DFT results

DFT-LDA run on TaNi2Al (Fm-3m), on the lattice of HfNi2Al finished: density of states within about 0.2 eV of the Fermi level = 0.619 states/eV per atom, mean Fermi velocity = 3.415 10⁵ m/s, largest spin moment on one atom = 0.000 μB